When BaMnS2 (Pnma) (species: O2) is calculated with r2SCAN meta-GGA, the energy release (−ΔE) on reactive uptake of O2 is 4.86 eV per molecule and the O2 mass uptake (step 1) is 25.0 %.
When Sr2CuSi3 (Fmmm, No. 69) (species: O2) is calculated with r2SCAN meta-GGA, the energy release (−ΔE) on reactive uptake of O2 is 9.99 eV per molecule and the O2 mass uptake (step 1) is 18.7 %.
We ran r2SCAN meta-GGA on spinel CuCr2Te4 (species: O2) and found that its energy release (−ΔE) on reactive uptake of O2 is 6.38 eV per molecule and its O2 mass uptake (step 1) is 7.1 %.